At the HISS level, the Y2RhAl4Ge2(1 0 0) surface (space group I4/mmm, #139) (8.3 Å film) shows an electronic density of states near the Fermi level (within about 0.2 eV) of 0.368 states/eV per atom.
According to r2SCAN, Sn2HgO2Cl2 (space group C2/m, #12) has a me* of 0.60 mₑ.
At the optB88-vdW level, a neutral H interstitial in Y8PtSe3S4 (space group R-3m) (32-atom cell, from the pure elements) (remark: doubtful: it includes the strain energy of another functional's geometry) shows a formation enthalpy of -0.12 eV.
According to PBEsol, a neutral F vacancy (3-fold site) in CsRbHgF6 (space group P3m1, #156) (27-atom cell) (remark: doubtful: the cells may differ in a second way, such as a distortion that only some of them made, so their differences needn't come from the stated change) has an electronic density of states near the Fermi level (within about 0.4 eV) of 0.579 states/eV per atom.
According to rev-vdW-DF2, Ga substituting for Pt in CrPtPd6 (space group P4/mmm) (1 in 4) has an electronic density of states near the Fermi level (within about 0.4 eV) of 1.326 states/eV per atom, a spin polarization ratio near the Fermi energy of 30.39 % and a max. atomic spin moment ms of 2.925 μB.
According to rev-vdW-DF2, a neutral interstitial Kr atom in CsPdO6I (space group P312, #149) (27-atom cell, from the pure elements) (remark: doubtful: it includes the strain energy of another functional's geometry) has a formation enthalpy of 0.86 eV.
According to PBEsol, the (001) surface of Te (space group Pm-3m) (16.2 Å film) has a theoretical energy band gap of 0.00 eV. In the lab, bulk Te (hexagonal, P3121) shows a band gap of 0.33 eV.
According to r2SCAN+D3(BJ), a two-dimensional structure of ZrWMoS6 (space group Cm, #8) (1 layer) has a formation enthalpy of -1.08 eV per atom.
According to PBEsol, the CdSiPAs(0 1 0) surface (space group Cc, #9) (4.1 Å film) has a specific surface energy of 0.59 J/m².
At the HSE06 level, Hf2NbAg (space group P4/mmm, #123) shows an electronic density of states near the Fermi level (within about 0.4 eV) of 0.820 states/eV per atom.
At the MACE-MPA-0 (machine-learned potential) level, K incorporated on the Sr sublattice in BaSrMgTaO6 (space group F-43m, #216) (1 in 4) shows a substitution energy of 3.86 eV.
At the vdW-DF2 level, the (110) surface of Ni2Ge3O8 (space group C2/m) (9.8 Å film) shows a magnetization M of 0.31 μ_B/atom.